We ran DFT-HSE06 on In2Te5 (space group I4/m) and found that its computed least direct gap is 1.57 eV and its computed band gap with spin-orbit coupling is 1.45 eV.
When Cd3C2O6 (space group P-1) is calculated with DFT-r2SCAN, the volume is 14.2 Å³/atom.